Computed values

We ran GGA-PBE on Al3GaSb2As2 [Fmm2] and found that its bulk modulus is 56 GPa.
When In2Ga2AlAs5 [R3m] is calculated with PET-OMAD-S (machine-learned potential), the bulk modulus is 59 GPa.
When RuCuAl4 [R-3m] is calculated with PET-OMat-S (machine-learned potential), the bulk modulus is 105 GPa.
We ran GFN1-xTB (tight binding) on Sn2Ge3Si3 [R3m] and found that its bulk modulus is 68 GPa.
We ran PET-OMat-S (machine-learned potential) on ScCrFeCoO6 [R3] and found that its bulk modulus is 184 GPa.
We ran GGA-PBEsol on TiTaRu2 [P4/mmm] and found that its bulk modulus is 253 GPa.
We ran MACE-MPA-0 (machine-learned potential) on MgCd2ZnS4 [P3m1] and found that its bulk modulus is 55 GPa.
We ran PET-OMAD-S (machine-learned potential) on TaNbN2 [C2] and found that its bulk modulus is 305 GPa.